{"formula": "clean Ge(001)-(2×1)", "case": "reaction AsCl3(g) → AsCl2* + Cl* (dissociative adsorption; the two halves go to the two atoms of one dimer) at whichever two nearby dimer atoms give the lowest path (bare Ge and bare Ge), 2.56 nm² cell", "xc": "r²SCAN+rVV10", "d(As–Ge) at the TS (bond formed) [angstrom]": 2.83, "d(Cl–Ge) at the TS (bond formed) [angstrom]": 2.42, "TS bond length of the As–Cl bond that is cleaved [angstrom]": 2.43, "lower bound on the magnitude of the imaginary frequency at the transition state [1/cm]": 40}